Simulation summary

Formula; Space group; System; experiment; Method; Remark; Result
TiErSb; I4/mmm; -; -; DFT (r2SCAN); 4f moments left out; magnetic moment 0.0 μB per atom
TiScO; P4/nmm; -; -; r2SCAN+rVV10; -; magnetic moment 0.0 μB per atom
TiLu2O5; Cmcm; sodium interstitial (Na_{i}); -; r2SCAN, against HSE06's band edges; -; "defect's donor level, below the conduction-band bottom 0.94 eV; defect's deepest level, from the nearer band edge 0.94 eV"
(111)-oriented La3SiO2N3 surface; Fmm2; -; -; DFT (r2SCAN); -; surface energy 1.3 J/m²
TaCeSr2O6; C2/m; -; -; r2SCAN+rVV10; the magnetic order is undecided; "largest atomic moment 0.92 μB; magnetisation 0.08 T; lead of parallel spins over the best other order 0.0 meV per magnetic atom"
Co5O8; F-43m; -; -; DFT (r2SCAN); -; "largest atomic moment 2.65 μB; magnetisation 0.46 T; size of the spin polarisation at Fermi level 100 %; lead of parallel spins over the best other order 53 meV per magnetic atom"
(201)-oriented Ta2Hf2C3 surface; C2/m; -; -; DFT (r2SCAN); -; surface energy 2.6 J/m²
(31-1)-oriented La2C2Se surface; C2/c; -; -; DFT (r2SCAN); -; work function 2.6 eV
(10-11)-oriented WC-type HfS surface; -; -; -; DFT (r2SCAN); on the Hf side of (10−11), next to Hf; "barrier to splitting gaseous CH4 in r2SCAN 0.02 eV; barrier to splitting adsorbed CH4 in r2SCAN 0.30 eV; transition-state energy for splitting CH4 in r2SCAN 0.02 eV; energy of CH4's fragments side by side in r2SCAN -2.42 eV"
Zr2YN3; I4/mmm; -; -; DFT (LDA); -; volume 12 Å³ per atom
NiZr3N; Cmcm; -; -; DFT (r2SCAN); -; magnetic moment 0.0 μB per atom
brunogeierite (Fe2GeO4); -; u: Fe 2.6; -; r2SCAN+U with 2.6 eV on Fe; -; "overpotential of oxygen evolution 0.59 V; free energy of the step from OH to O 1.82 eV; free energy of adsorbed OH 0.39 eV"
(10-11)-oriented Cu4BaAs2 surface; R-3m; -; -; DFT (r2SCAN); -; work function 3.6 eV
Cu2YO4; C2/c; -; -; r2SCAN+U; -; bulk modulus 173 GPa
Pd3Sn2Sb; Pnma; (031) surface; -; RPBE; -; "adsorption energy of CO by RPBE -0.24 eV; adsorption energy of COOH by RPBE -0.03 eV; adsorption energy of CO less that of COOH by RPBE -0.21 eV"
paulmooreite (Pb2As2O5); -; -; -; DFT (r2SCAN); -; magnetic moment 0.0 μB per atom
Mg4Te3Se; I-42m; (110) surface; -; r2SCAN+rVV10; -; surface energy 0.5 J/m²
AlNi3Sc3; Cmcm; -; -; DFT (r2SCAN); -; volume 16 Å³ per atom
CaGeSe2; Pm; -; -; hybrid DFT (HSE06); -; "calculated least direct gap 1.14 eV; calculated band gap with spin-orbit coupling 1.04 eV"
Zr2Si; I4/mcm; -; -; DFT (r2SCAN); -; mean energy of a set of vacancies 3.40 eV
zincblende ZnS; -; -; band gap 3.7 eV (sphalerite, 0 K); DD-RSH-CAM with spin-orbit coupling; -; calculated band gap 4.0 eV
Ni4SrO8; R-3m; -; -; DFT (r2SCAN); -; "shear modulus 51 GPa; Young's modulus 132 GPa"
Ta3Mo3N4; P4mm; -; -; DFT (r2SCAN); -; bulk modulus 331 GPa
PtK2As2Se6; P-3; -; -; DD-r2SCANH with spin-orbit coupling; -; calculated band gap 1.4 eV
MnHf; Fd-3m; -; -; DFT (r2SCAN); -; "density 11.06 g/cm³; energy above competing phases 12 meV/atom; cohesive energy 4.96 eV/atom; states at Fermi level 0.71 per eV per atom"
W2Ag2O7; P-1; neutral oxygen vacancy defect (Vac_{O}), O-rich conditions; -; DFT (r2SCAN); -; formation energy 4.0 eV
vivianite-type Ni3(PO4)2·8H2O; -; -; -; r2SCAN+U+rVV10; -; bulk modulus 58 GPa
(100)-oriented Al2K7Sb5 surface; P2_1/m; -; -; RPBE; relaxed again to an a axis 6% longer than its try's; adsorption energy of C by RPBE 4.33 eV
SnMgAsP; I2_12_12_1; silicon atom occupying an arsenic lattice site (Si_{As}); -; r2SCAN+rVV10, against HSE06's band edges; -; "defect's donor level, below the conduction-band bottom 1.55 eV; defect's acceptor level, above the valence-band top 0.75 eV; defect's deepest level, from the nearer band edge 0.75 eV"
BaTe2O6; Cmcm; -; -; DFT (r2SCAN); -; "shear modulus 38 GPa; Young's modulus 100 GPa"
LaHfF7; P21; -; -; a fit to the RPA's screening (on r2SCAN's bands); -; inverse range of the screening 1.35 Å⁻¹
(11-1)-oriented BaBr2O6 surface; C2/c; -; -; DFT (r2SCAN); -; surface energy 0.3 J/m²